Calculated properties

Formula	Space group	Theory	Result
TaPtZn	P-62m	r²SCAN	Vzz(Ta) 10.6 ×10²¹ V/m²; ηQ(Ta) 0.89; Ta NQCC (absolute value) 816 MHz; highest nuclear quadrupole resonance frequency of tantalum 160 MHz; Vzz(Zn) 3.58 ×10²¹ V/m²; ηQ(Zn) 0.10
trigonal Na6Po2O	P-3m1	r²SCAN shifted to the HSE06 gap	refractive index extrapolated to infinite wavelength 2.31; ε_inf 5.31; index of refraction n for 589 nm light 2.57; double refraction at long wavelengths 0.038; optical birefringence at 589 nm 0.044; absorption threshold for vertical transitions at α = 1 μm⁻¹ 1.64 eV
tetragonal Ga3Zn4PtCa2	P-4m2	r²SCAN	nearest-neighbour bond length d(Zn–Ga) 2.45 Å; nearest-neighbour bond length d(Pt–Zn) 2.53 Å; nearest-neighbour bond length d(Ca–Zn) 3.20 Å
monoclinic PaCaCl6	C2/m	r²SCAN+rVV10	average Bader volume of Ca 13.3 Å³; average Bader volume of Pa 19.6 Å³; average Bader volume of Cl 33.6 Å³
orthorhombic ZnRhSc3	Cmcm	r²SCAN	C11 141 GPa; C12 63.8 GPa; C13 64.2 GPa; C22 108 GPa; C23 71.2 GPa; C33 142 GPa
NaEu3(SO4)4	Pm	r²SCAN	Vzz(Na) 0.55 ×10²¹ V/m²; ηQ(Na) 0.60; Na NQCC (absolute value) 1.38 MHz; highest nuclear quadrupole resonance frequency of sodium 0.731 MHz
Sn3Se4	R-3m	r²SCAN+rVV10	optical absorption per unit volume of a small spherical particle in water between 400 and 700 nm 7.2 μm²/μm³; optical absorption per unit volume of a small spherical particle in water between 700 and 1350 nm 10 μm²/μm³
orthorhombic Zn4Cu3Ir	Pmma	r²SCAN	electron occupation of the 5d subshell per iridium atom 8.6; EF-referenced center of mass of the occupied Ir 5d partial DOS -2.74 eV; electron occupation of the 3d subshell per copper atom 9.8; EF-referenced center of mass of the occupied Cu 3d partial DOS -3.41 eV; electron occupation of the 3d subshell per zinc atom 10; EF-referenced center of mass of the occupied Zn 3d partial DOS -7.68 eV
Co5Pt	P4/mmm	r²SCAN	mean atomic volume 11.7 A^3/atom
η-Sn4Au	Ccce	r²SCAN	Vzz(Sn) 4.40 ×10²¹ V/m²; ηQ(Sn) 0.78
rhombohedral Ga2Au2Mg2Ba	R-3m	r²SCAN	unscreened Drude plasma frequency ħω_p 4.78 eV; minimum unscreened plasma energy over polarizations 2.35 eV; lowest bulk plasmon energy 10.06 eV; quasi-static Q_LSPR (−ε1/ε2) at 633 nm 0.36; solar absorptance of an opaque sample 40 %; light transmittance τv of a 10 nm layer 38 %
Pt3AgAu2	P-3m1	r²SCAN	formation energy from the elements -0.01 eV per atom